Simulation summary

Pt3Al5Ge (space group P3m1, trigonal) / r²SCAN / logarithmic mean energy of the phonons that couple 15.0 meV / London penetration depth without defects in r2SCAN 36 nm / coherence length without defects in r2SCAN 1592 nm / product of λ and the phonons' mean square energy in r2SCAN 230 meV²
Ni2Cu2H3 (space group Cmmm, orthorhombic), spin-orbit: if heavy / r²SCAN / logarithmic mean energy of the phonons that couple 42.7 meV / London penetration depth without defects in r2SCAN, with any correction for spin-orbit coupling 44 nm / coherence length without defects in r2SCAN, with any correction for spin-orbit coupling 1322 nm / spread of the superconducting gap over the Fermi surface in r2SCAN, with any correction for spin-orbit coupling 133 % / product of λ and the phonons' mean square energy in r2SCAN, with any correction for spin-orbit coupling 1509 meV²
Sc2VMoC4 (space group R-3m, rhombohedral) / PBEsol / logarithmic mean energy of the phonons that couple 28.0 meV / London penetration depth without defects 88 nm / coherence length without defects 309 nm / spread of the superconducting gap over the Fermi surface 171 % / product of λ and the phonons' mean square energy 936 meV²
SrPd2Ge (space group R-3m, rhombohedral) / PBEsol / logarithmic mean energy of the phonons that couple 9.7 meV / London penetration depth without defects 39 nm / coherence length without defects 988 nm / product of λ and the phonons' mean square energy 73 meV²
Pd5BH4 (space group C2/m) / r²SCAN / logarithmic mean energy of the phonons that couple 22.2 meV / London penetration depth without defects in r2SCAN 41 nm / coherence length without defects in r2SCAN 647 nm / spread of the superconducting gap over the Fermi surface in r2SCAN 39 % / product of λ and the phonons' mean square energy in r2SCAN 1822 meV²
Hf5VC6 (space group C2/m) / r²SCAN / logarithmic mean energy of the phonons that couple 20.5 meV / London penetration depth without defects in r2SCAN 65 nm / coherence length without defects in r2SCAN 86 nm / spread of the superconducting gap over the Fermi surface in r2SCAN 32 % / product of λ and the phonons' mean square energy in r2SCAN 816 meV²
Hf2Nb9Tc (space group P4/mmm, tetragonal) / PBEsol / logarithmic mean energy of the phonons that couple 12.4 meV / London penetration depth without defects 50 nm / coherence length without defects 18 nm / spread of the superconducting gap over the Fermi surface 36 % / product of λ and the phonons' mean square energy 299 meV²
LaB2C2 (space group P4/mbm, tetragonal), spin-orbit: if heavy / r²SCAN / logarithmic mean energy of the phonons that couple 36.8 meV / London penetration depth without defects in r2SCAN, with any correction for spin-orbit coupling 49 nm / coherence length without defects in r2SCAN, with any correction for spin-orbit coupling 5441 nm / product of λ and the phonons' mean square energy in r2SCAN, with any correction for spin-orbit coupling 1037 meV²
ordered Hf0.5Zr0.25Ti0.25N (space group R-3m, rhombohedral) / PBEsol / logarithmic mean energy of the phonons that couple 29.4 meV / London penetration depth without defects 38 nm / coherence length without defects 84 nm / spread of the superconducting gap over the Fermi surface 39 % / product of λ and the phonons' mean square energy 1061 meV²
ordered Zr0.75Ti0.25N (space group I4/mmm, tetragonal) / PBEsol / logarithmic mean energy of the phonons that couple 26.1 meV / London penetration depth without defects 34 nm / coherence length without defects 50 nm / spread of the superconducting gap over the Fermi surface 34 % / product of λ and the phonons' mean square energy 1095 meV²
LuSc3Mo4C8 (space group P-3m1, trigonal) / PBEsol / logarithmic mean energy of the phonons that couple 26.9 meV / London penetration depth without defects 71 nm / coherence length without defects 6 nm / spread of the superconducting gap over the Fermi surface 32 % / product of λ and the phonons' mean square energy 2084 meV²
Sc3H2S2 (space group R-3m, rhombohedral), spin-orbit: if heavy / r²SCAN / logarithmic mean energy of the phonons that couple 24.5 meV / London penetration depth without defects in r2SCAN, with any correction for spin-orbit coupling 54 nm / coherence length without defects in r2SCAN, with any correction for spin-orbit coupling 714 nm / product of λ and the phonons' mean square energy in r2SCAN, with any correction for spin-orbit coupling 623 meV²